With r2SCAN meta-GGA, we obtain for LiHS (P2_13, #198) a calculated energy band gap of 4.55 eV.
Calculations on Sr2YReO6 (P21/c) with r2SCAN meta-GGA yield a magnetization M of 0.00 μB/atom.
With r2SCAN meta-GGA, we obtain for Y3Pt3As2 (P-62m, #189) a magnetization M of 0.00 μB/atom.
With r2SCAN+rVV10, we obtain for HgZnPo2 (I-42d, #122) a magnetization M of 0.00 μB/atom.
With r2SCAN+rVV10, we obtain for CoAlO2(OH)2 (Pmc21) a ρ of 4.01 g/cm^3, an energy relative to competing phases of 22 meV atom⁻¹ and a cohesive energy per atom of 5.00 eV per atom.
With r2SCAN+rVV10, we obtain for CuPtTe2Cl (P3m1, #156) an exfoliation energy per unit area of 21.5 meV/Å^2.
Calculations on SrLuCuFeO5 (P4mm) with r2SCAN+U yield a maximum magnetic moment on an individual atom of 3.72 Bohr magnetons, a saturation magnetization of 0.00 T and an E(lowest non-FM order) − E(FM) of -127 meV per magnetic atom.
With HSE06 hybrid DFT, we obtain for Rb2ScSbSe4 (P2/m, #10) a calculated energy band gap of 1.81 eV.
Calculations on NiPtAl3 (P-3m1, #164) with r2SCAN meta-GGA yield a heat of formation of -0.84 eV per atom.
With r2SCAN linear response, mean field, we obtain for CsYCoS3 (Cmcm) a mean-field T_N from linear-response exchange constants of 149 K.
Calculations on β-Mg3As2 (P-3m1, #164) with DFT (PBE) yield a ρ of 3.42 g/cm^3, an energy relative to competing phases of 19 meV atom⁻¹ and a cohesive energy per atom of 2.70 eV per atom. As measured, Mg3As2 (Mn2O3 type, Ia-3) has a density of 3.148 g/cm³.
With r2SCAN+rVV10, we obtain for CsK5Te3 (P3m1, #156) a ρ of 2.78 g/cm^3, an energy relative to competing phases of 34 meV atom⁻¹ and a cohesive energy per atom of 2.63 eV per atom.